Simulation summary

[TPSS] monoclinic Ga2InAl2As5 [Cm], +1.2% biaxial strain in the (010) plane: calculated smallest direct gap = 0.668 eV
[GGA-PBEsol] tetragonal Ca2LiNTe [P4/mmm]: calculated smallest direct gap = 0.262 eV
[HSE] tetragonal Cd3MgS4 [P-4m2]: calculated smallest direct gap = 2.601 eV
[HSE12] monoclinic Zn3CdSe2STe [Cm]: calculated smallest direct gap = 2.129 eV